r2SCAN predicts that a free-standing (111) nanofilm (thickness 0.74 nm) of cubic NiAl (nickel monoaluminide) (Pm-3m, no. 221) (ordered array of 7.1 chlorine adatoms per nm² on the upper face of 9 atomic layers ending in aluminum on both sides) (remark: not checked against measurements) has an adsorption energy per Cl atom (against ½ Cl2, negative if bound, without zero-point energy) of -2.57 eV. RPBE on rescaled r2SCAN geometries predicts that a free-standing (111) nanofilm (thickness 1.11 nm) of cubic Ir (iridium) (Fm-3m, no. 225) (5 atomic layers thick, top surface covered by an ordered chlorine overlayer at 7.8 atoms nm⁻²) (remark: not checked against measurements; the adsorbed atoms are so close that they probably repel and overlap) has an adsorption energy per Cl atom (against ½ Cl2, negative if bound, without zero-point energy) of -0.81 eV. PBEsol on rescaled r2SCAN geometries predicts that a free-standing (001) nanofilm (thickness 0.64 nm) of orthorhombic TiSi2 (titanium disilicide) (Fddd, no. 70) (a < b < c setting, 3 atomic planes, ordered Cl adatoms on the top face, coverage 5.1 nm⁻²) (remark: not checked against measurements) has an adsorption energy per Cl atom (against ½ Cl2, negative if bound, without zero-point energy) of -2.52 eV. RPBE on rescaled r2SCAN geometries predicts that a free-standing 1.18 nm thick (001) film of NbAs (I41md) (8 atomic layers, unlike faces with the top one Nb-terminated, with 8.3 Cl atoms/nm² adsorbed in an ordered layer on the top face) (remark: not checked against measurements) has an adsorption energy per Cl atom (against ½ Cl2, negative if bound, without zero-point energy) of -2.84 eV. r2SCAN on rescaled PBEsol geometries gives a free-standing (110) nanofilm (thickness 0.8 nm) of cubic CoAl (cobalt aluminide) (Pm-3m, no. 221) (4 atomic layers thick, top surface covered by an ordered chlorine overlayer at 8.9 atoms nm⁻²) (remark: not checked against measurements; the adsorbed atoms are so close that they probably repel and overlap) an adsorption energy per Cl atom (against ½ Cl2, negative if bound, without zero-point energy) of -1.81 eV. RPBE on rescaled r2SCAN geometries gives a free-standing (110) nanofilm (thickness 0.68 nm) of tetragonal MoSi2 (molybdenum disilicide) (I4/mmm, no. 139) (3 atomic layers thick, top surface covered by an ordered chlorine overlayer at 5.6 atoms nm⁻²) (remark: not checked against measurements) an adsorption energy per Cl atom (against ½ Cl2, negative if bound, without zero-point energy) of -1.67 eV. r2SCAN gives a free-standing (110) nanofilm (thickness 1.05 nm) of cubic RhAl (rhodium aluminide) (Pm-3m, no. 221) (5 atomic layers thick, top surface covered by an ordered chlorine overlayer at 8 atoms nm⁻²) (remark: not checked against measurements; the adsorbed atoms are so close that they probably repel and overlap) an adsorption energy per Cl atom (against ½ Cl2, negative if bound, without zero-point energy) of -1.83 eV. r2SCAN gives a free-standing (110) nanofilm (thickness 0.76 nm) of cubic Cu (copper) (Fm-3m, no. 225) (6 atomic layers thick, top surface covered by an ordered chlorine overlayer at 5.5 atoms nm⁻²) (remark: not checked against measurements) an adsorption energy per Cl atom (against ½ Cl2, negative if bound, without zero-point energy) of -2.42 eV. RPBE on rescaled r2SCAN geometries gives a free-standing 0.84 nm thick (10-10) film of MoP (P-6m2) (6 atomic layers, unlike faces with the top one P-terminated, with 9.7 Cl atoms/nm² adsorbed in an ordered layer on the top face) (remark: not checked against measurements; the adsorbed atoms are so close that they probably repel and overlap) an adsorption energy per Cl atom (against ½ Cl2, negative if bound, without zero-point energy) of -0.84 eV. PBEsol on rescaled r2SCAN geometries gives a free-standing (100) nanofilm (thickness 0.77 nm) of orthorhombic NiSi (nickel monosilicide) (Pnma, no. 62) (12-atomic-layer slab, Si-terminated on both sides, unrelaxed spacing of 0.87 Å to the subsurface Ni layer, ordered Cl adlayer of 5.4 atoms/nm² on the top surface) (remark: not checked against measurements) an adsorption energy per Cl atom (against ½ Cl2, negative if bound, without zero-point energy) of -2.22 eV. r2SCAN predicts that a free-standing (110) nanofilm (thickness 0.64 nm) of cubic AlIr (Pm-3m, no. 221) (3 atomic layers thick, top surface covered by an ordered chlorine overlayer at 7.9 atoms nm⁻²) (remark: not checked against measurements; the adsorbed atoms are so close that they probably repel and overlap) has an adsorption energy per Cl atom (against ½ Cl2, negative if bound, without zero-point energy) of -1.77 eV. RPBE on rescaled r2SCAN geometries predicts that a free-standing (110) nanofilm (thickness 0.68 nm) of tetragonal WSi2 (tungsten disilicide) (I4/mmm, no. 139) (3 atomic layers thick, top surface covered by an ordered chlorine overlayer at 5.6 atoms nm⁻²) (remark: not checked against measurements) has an adsorption energy per Cl atom (against ½ Cl2, negative if bound, without zero-point energy) of -1.85 eV. r2SCAN gives a free-standing (111) nanofilm (thickness 0.78 nm) of cubic RuAl (ruthenium aluminide) (Pm-3m, no. 221) (ordered array of 6.5 chlorine adatoms per nm² on the upper face of 9 atomic layers ending in aluminum on both sides) (remark: not checked against measurements) an adsorption energy per Cl atom (against ½ Cl2, negative if bound, without zero-point energy) of -2.66 eV.